formula	space group	system	functional	result	lab value
S2Se2TeZn5	I-4m2	uniaxially strained by +1% along [001]	DFT (PBEsol)	lowest optical-branch frequency at the BZ center (negative for an imaginary mode) 43.83 cm-1	-
GaInP2	P3m1	-	DFT (PBEsol)	formation energy from the elements -0.26 eV per atom	-
BAl3N4	P3m1	-	DFT (PBE)	formation energy from the elements -1.12 eV per atom	-
AgCu3O2	Cmce	+1% (001) biaxial strain	DFT (PBE)	calculated band-gap energy 0.55 eV	-
4H-C	-	-	DFT (PBEsol)	bulk modulus K 452 GPa	C (diamond, Fd-3m): bulk modulus = 443 GPa (polycrystal, CVD diamond)
AlGa2In3N6	P3m1	-	GFN1-xTB (tight binding)	bulk modulus K 86 GPa	-
FeGeTa	P-62m	FM spin arrangement	DFT (LDA)	magnetization M 0.00 μ_B/atom	-
Na2Nb3S6Te	P-62m	-	PET-OMAD-S (machine-learned potential)	GH 19.70 GPa; VRH Young's modulus 53.93 GPa; isotropic Poisson ratio (VRH) 0.368; longitudinal wave speed cL in a polycrystal 4.647 km s⁻¹; vt (polycrystal) 2.121 km s⁻¹; Debye temperature derived from elastic moduli 260.6 K	-